DFT results

Sn displaced from its lattice site in AlSb at −2% strain by VASP (LDA) => least electron energy that displaces 366 keV, energy of the Frenkel pair 3.89 eV, barrier against return 0.828 eV, pair's relaxation volume -17.2 Å³
In displaced from its lattice site in AlP at −1% strain by VASP (LDA) => least electron energy that displaces 476 keV, energy of the Frenkel pair 6.33 eV, barrier against return 0.478 eV, pair's relaxation volume -6.01 Å³
Tl knocked out of GaAs at −0.25% strain by PBEsol Born-Oppenheimer dynamics with relativistic knock-on kinematics => least electron energy that displaces 505 keV
Tl displaced from its lattice site in GaSb at +1% strain by VASP (LDA) => least electron energy that displaces 497 keV, energy of the Frenkel pair 3.10 eV, barrier against return 0.472 eV, pair's relaxation volume -7.77 Å³
knock-on displacement of germanium in SiC by PBEsol Born-Oppenheimer dynamics with relativistic knock-on kinematics => least electron energy that displaces 491 keV
Tl knocked out of InSb by PBEsol Born-Oppenheimer dynamics with relativistic knock-on kinematics => least electron energy that displaces 358 keV
Cd knocked out of AlP at +0.2% strain by PBEsol Born-Oppenheimer dynamics with relativistic knock-on kinematics => least electron energy that displaces 275 keV
Sn displaced from its lattice site in GaN at −2% strain by VASP (LDA) => least electron energy that displaces 972 keV, energy of the Frenkel pair 14.2 eV, barrier against return 0.417 eV, pair's relaxation volume 17.5 Å³
Hg knocked out of GaAs at −2.5% strain by PBEsol Born-Oppenheimer dynamics with relativistic knock-on kinematics => least electron energy that displaces 402 keV